DFT results

HF-treated Si(110) (starting termination of one H per top Si, uptake of 0.8 HF per nm²), recoil ejection of SiHF from the surface, SiHF group with 2 Si–Si bonds to the solid and its Si at 1.45 Å below the outermost atom, launched as a whole with 6.557 eV along the outward normal, 1.25 nm² surface cell, T = 0 K, single trajectory by r2SCAN molecular dynamics -> largest slab-atom displacement at the moment the ejected SiHF comes clear 0.47 Å
initially bare β-Si3N4(10-10), then modified (added HF: 6.8 per nm²), recoil ejection of NH3 from the surface, NH3 launched outward along the normal with 0.4899 eV, all its atoms at one velocity, no covalent anchoring, N sitting 0.69 Å lower than the highest atom, cell area 1.32 nm², 0 K, one run by r2SCAN molecular dynamics (remark: may be off, as the trajectory didn't conserve energy well) -> largest slab-atom displacement at the moment the ejected NH3 comes clear 0.22 Å
reconstructed m-HfO2(001) (initially bare) with 2.8 per nm² of O→2 F substitutions, recoil ejection of HfF3 from the surface, Hf at z_top − 1.60 Å (z_top = highest atom), HfF3 kicked as one unit along the outward normal with its shared ligands, bonded to the surface via 4 Hf-O and 3 F-Hf, A = 1.06 nm², T = 0 K, 30.52 eV recoil, single trajectory by r2SCAN molecular dynamics -> largest slab-atom displacement at the moment the ejected HfF3 comes clear 4.77 Å
GaAs(100)-(2×2), ending in As-S pairs, recoil ejection of AsS from the surface, kick along the outward normal to the group AsS as a whole with ligands that it shared with its neighbours, which has 2 As-Ga and 2 S-Ga bonds to the surface and whose As is outermost, 1.28 nm² cell at 0 K, one trajectory after a recoil of 7.787 eV by r2SCAN molecular dynamics -> largest slab-atom displacement at the moment the ejected AsS comes clear 0.78 Å
non-crystalline InGaZnO4 with OH, rearranged, then with 6.9 chlorine per nm² replacing OH, recoil ejection of ZnCl from the surface, 13.2 eV recoil along the outward surface normal applied to ZnCl as a unit, bridging ligands included, 3 Zn-O, 1 Zn-Cl and 2 Cl-Zn surface bonds, Zn 1.70 Å beneath the topmost atom, 1.16 nm² supercell, T = 0 K, single MD trajectory by r2SCAN molecular dynamics (remark: a learned potential made the glass) -> largest slab-atom displacement at the moment the ejected ZnCl comes clear 1.47 Å